Ge5Si3 (space group Amm2), neutral Si interstitial, 48-atom cell | r2SCAN (remark: doubtful: the result may have an error that comes from the set-up or the analysis) | largest shift of a host atom: 2.256 Å
K2PbCr2O8 (space group R-3m) | r2SCAN | lattice constant a: 5.697 Å | lattice constant c: 20.87 Å